Simulation summary

fluorosilicate glass (SiOF) with 7% F (modelled as Si36F8O68), reaction Si-F + H2O → Si-OH + HF of one molecule with one Si-F bond, at one 1.58 Å bond picked for a low transition state, with the attacked Si bonded to 1 F and 3 O, and the leaving F to 1 Si
functional: PBE0-D3(BJ) on r2SCAN+rVV10 geometries
remark: barely checked against measurements; the glass is a bond-switching model; probably about 0.2 eV too low, to judge by coupled cluster on molecules
ETS (vs. free gas + empty glass): 0.78 eV
activation energy Ea from the lowest-energy pre-reaction state at the bond: 0.40 eV

non-crystalline TiO₂ with 4.1 surface OH groups per square nanometer, reaction O-H* + Ru(EtCp)2 → O-Ru(EtCp)* + EtCpH (Ru(EtCp)2 = bis(ethylcyclopentadienyl)ruthenium) at a full inhibitor layer of acetylacetone (enol) (bound by Hacac + OH* → C5H7O2* + H2O; 2.0 per nm²), less one molecule per cell,, 1.46 nm² cell
functional: HSE06-D3(BJ)//r2SCAN+rVV10
remark: not checked against measurements; one patch of a glass that a learned potential made
transition-state energy referenced to the reactants at infinite separation: 1.40 eV
activation energy from the adsorbed state: 2.56 eV
shift of the transition-state energy by the inhibitor, inhibited less uninhibited surface, each at its best site: 1.06 eV
reaction energy before product desorption, relative to the separated reactants: 0.27 eV
energy of the separated products relative to the separated reactants: 1.29 eV

non-crystalline SiO₂ with 4.1 surface OH groups per square nanometer, reaction Mo(CO)6 → Mo(CO)5* + CO at a full inhibitor layer of HCOOH (bound by HCOOH + OH* → CHO2* + H2O; 4.1 per nm²), less one molecule per cell,, 1.45 nm² cell
functional: optB88-vdW//r2SCAN+rVV10
remark: not checked against measurements; one patch of a glass that a learned potential made; the slab has a lower form
transition-state energy referenced to the reactants at infinite separation: 0.85 eV
activation energy from the adsorbed state: 1.90 eV
shift of the transition-state energy by the inhibitor, inhibited less uninhibited surface, each at its best site: 0.71 eV
reaction energy before product desorption, relative to the separated reactants: 0.65 eV
energy of the separated products relative to the separated reactants: 0.83 eV

a-SiN:H with 20 at.% H (Si₄₄N₆₂H₂₆ model), reaction Si-N + CH3OH → Si-OCH3 + H-N of one molecule with one Si-N bond, at one 1.76 Å bond picked as typical, with the attacked Si bonded to 4 N, and the leaving N to 3 Si at angles of 120° and 122° to the bond
functional: PBE0-D3(BJ) on r2SCAN+rVV10 geometries
remark: barely checked against measurements; the glass is a bond-switching model; probably about 0.2 eV too low, to judge by coupled cluster on molecules; the highest of 2 saddles; the attacked bond doesn't fully break; includes a lasting rearrangement of the glass; a higher saddle may lie on the way
ETS (vs. free gas + empty glass): 3.04 eV

bare Mo(110), reaction [C2H5S]* + Mo(CO)6 → [C2H5S]Mo(CO)5* + CO at a full inhibitor layer of ethanethiol (bound by EtSH → C2H5S* + ½ H2; 5.9 per nm²), less one molecule per cell,, 1.54 nm² cell
functional: r2SCAN+rVV10
remark: not checked against measurements; from a constrained structure, not a true saddle
transition-state energy referenced to the reactants at infinite separation: 0.68 eV
activation energy from the adsorbed state: 1.03 eV

TiN(100) (clean surface), reaction [C2H3O2]* + MoOF4 → F* + [C2H3O2]MoOF3* at a full inhibitor layer of acetic acid (bound by AcOH → C2H3O2* + ½ H2; 5.6 per nm²), 1.78 nm² cell
functional: optB88-vdW//r2SCAN+rVV10
remark: not checked against measurements
transition-state energy referenced to the reactants at infinite separation: -0.61 eV
reaction energy before product desorption, relative to the separated reactants: -1.16 eV

bare Cu(111) slab, reaction [C5H7O2]* + Hf(NEtMe)4 → NEtMe* + [C5H7O2]Hf(NEtMe)3* (Hf(NEtMe)4 = tetrakis(ethylmethylamido)hafnium) at a full inhibitor layer of acetylacetone (enol) (bound by Hacac → C5H7O2* + ½ H2; 2.7 per nm²), less one molecule per cell,, 1.48 nm² cell
functional: rev-vdW-DF2//r2SCAN+rVV10
remark: not checked against measurements; from a constrained structure, not a true saddle
transition-state energy referenced to the reactants at infinite separation: -0.77 eV
activation energy from the adsorbed state: 0.20 eV

non-crystalline HfO₂ with 6.7 surface OH groups per square nanometer, reaction BCl3 → BCl2* + Cl*, 1.19 nm² cell
functional: r2SCAN+rVV10
remark: this method missed its lab check on barriers; one patch of a glass that a learned potential made; other bonds change too
transition-state energy referenced to the reactants at infinite separation: -2.13 eV